1. Ta₄CN [P3̄m1, no. 164]: DFT-PBEsol density of states N(E) averaged over approximately E_F ± 0.2 eV 0.352 states/eV per atom, Hill shear modulus 140.6 GPa, Young's modulus (Voigt–Reuss–Hill average) 361.5 GPa, single-crystal elastic constant C11 481.2 GPa, single-crystal elastic constant C12 167.9 GPa, single-crystal elastic constant C13 185.8 GPa